{"compound": "am-InGaZnO₄", "system": "O atom (bonded to 1 In, 1 Ga and 2 Zn; 3.55 Å from the defect) at an O vacancy (charge +2; the missing O was bonded to 1 In and 3 Zn; nearest metals Zn at 2.2 Å, In at 2.2 Å, Zn at 2.4 Å, Zn at 2.5 Å and Zn at 3.3 Å)", "method": "DFT (r2SCAN)", "remark": "not checked against measurements; a learned potential made the glass; without the cell's charged background, about 0.2 eV higher per unit of positive charge; with the core hole its sign may differ", "O 1s binding energy shift in the initial-state approximation, relative to the O mean in the pristine film [eV]": 0.78, "defect-induced initial-state shift in the O 1s binding energy of the same atom [eV]": 0.24}
{"compound": "amorphous HfO₂ surface bearing 6.7 OH groups per nm²", "system": "reaction O-H* + Ru(EtCp)2 → O-Ru(EtCp)* + EtCpH (Ru(EtCp)2 = bis(ethylcyclopentadienyl)ruthenium) at a full inhibitor layer of butanethiol (bound by BuSH + OH* → C4H9S* + H2O; 3.3 per nm²), simulation cell cross-section 1.19 nm²", "method": "r2SCAN+rVV10", "remark": "not checked against measurements; one patch of a glass that a learned potential made", "reaction energy to the adsorbed products, relative to the separated reactants [eV]": 0.49}
{"compound": "K–Kr pair (neutral atoms, isolated)", "system": "lowest-lying state found, measured from the free-atom dissociation limit", "method": "scalar-relativistic MP2", "remark": "not checked against measurements", "V(r = 0.4 Å) [eV]": 2467.9, "V(r = 0.45 Å) [eV]": 1767.2, "V(r = 0.5 Å) [eV]": 1281.1, "V(r = 0.6 Å) [eV]": 733.4, "V(r = 0.7 Å) [eV]": 460.8, "V(r = 0.8 Å) [eV]": 305.6}
{"compound": "CaF₂", "space_group": "#225", "system": "Ti interstitial defect", "method": "DFT (r2SCAN)", "remark": "the spin is unsure; a lower state may be missing; the guest may have taken a host atom's site", "number of unpaired electrons in the +4 charge state": 0.0, "number of unpaired electrons in the +3 charge state": 1, "Ti local moment for q = +3 (PAW sphere) [μ_B]": 0.91}
{"compound": "perovskite-phase SrHfO₃", "system": "pseudomorphic (001) layer, in-plane strain εxx = εyy = -3%, I4/mcm, pseudocubic axes b ≥ a, one domain, constant-strain conditions at 0 K", "method": "r2SCAN+rVV10 with PBEsol's Born charges and ε∞", "remark": "not checked against measurements", "mean zero-frequency dielectric permittivity ε(0)": 24.7, "static relative permittivity along the film normal": 27.8, "εa(0)": 23.2, "static dielectric constant along b": 23.2, "c-axis static dielectric constant": 27.8}
{"compound": "gaseous HfCl2I", "system": "name: dichloroiodohafnium", "method": "binary-encounter-Bethe (BEB) theory on Hartree-Fock orbitals with an ωB97M-V threshold", "remark": "not checked against measurements; Hartree-Fock's electronic state may differ from DFT's", "peak total electron-impact ionisation cross-section [Å²]": 15.1, "electron energy at the ionization cross section maximum [eV]": 64}
{"compound": "amorphous SiO₂ surface bearing 4.1 OH groups per nm²", "system": "reaction [C4H11O2Si]* + Mo(CO)6 → [C4H11O2Si]Mo(CO)5* + CO at a full inhibitor layer of butyltrihydroxysilane (bound by Si(nBu)(OH)3 + H* → SiC4H11O2* + H2O; 2.8 per nm²), lateral cell area 1.45 nm², under 10 Pa of gas", "method": "transition-state theory on HSE06-D3(BJ)//r2SCAN+rVV10", "remark": "not checked against measurements; an unconfirmed saddle; one patch of a glass that a learned potential made; the slab has a lower form; with estimated vibrations", "Ea(from adsorbed state, 250 °C) in the Arrhenius rate law [eV]": 1.46, "log k (base 10, k in s⁻¹) for the surface reaction from the adsorbed state at 250 °C": -1.7, "base-10 logarithm of the reverse rate coefficient in s⁻¹ at 250 °C": 8.1, "log10 of the reaction probability at 250 °C": -12.4}
{"compound": "elementary step Ir(CH₂CHCH₂)(CO)₃* → Ir(CH₂CHCH)(CO)₃* + H* on the Si-terminated (011) surface of IrSi (axes b < a < c)", "method": "RPBE//rev-vdW-DF2", "barrier height from the adsorbed reactant to the transition state [eV]": 1.72, "TS energy vs. gas-phase reactant [eV]": 0.70}